First-principles data

formula	space group	theory	result
Sr2AlSi	Amm2	r2SCAN meta-GGA	modulus of rigidity (G) 29.0 GPa; tensile modulus 69.5 GPa; negative ratio of transverse to axial strain 0.20; mass density 3.13 g/cc; hydrostatic bulk modulus 38.0 GPa; universal elastic anisotropy index 0.23
MnZn2Ga	P4/mmm	r2SCAN meta-GGA	Drude plasma frequency 6.82 eV; r.m.s. Fermi speed 9.00 ×10⁵ m/s; ρ0λ product 10.7 ×10⁻¹⁶ Ω m²; lowest Drude plasma frequency 6.62 eV; maximum plasma energy ħω_p 6.91 eV; resistivity scaling figure of merit ρλ for the best axis 10.4 ×10⁻¹⁶ Ω m²